Simulation summary

Q: What does DFT-r2SCAN give for AlNaK2H6 [No. 225]?
A: The mean atomic volume is 13.0 Å3/atom.

Task: estimate the DFT-r2SCAN result for AlAuTi4N2 [No. 187].
Answer: density of states at the Fermi level 0.49 per eV per atom

Task: estimate the DFT-r2SCAN result for Cu3Ti2Zr3 [No. 71].
Answer: local magnetic moment on Ti -0.46 μB

Task: estimate the DFT-r2SCAN result for Au2VZr5 [No. 115].
Answer: E_f -0.33 eV per atom